ZnInAsTe (Pmn21) / DD-RSH-CAM with spin-orbit coupling / theoretical excess of the least direct gap over the band gap by DD-RSH-CAM: 0.00 eV
Dy2Rh6B (Fm-3m), (111) surface / DFT (r2SCAN) / surface energy: 2.06 J/m²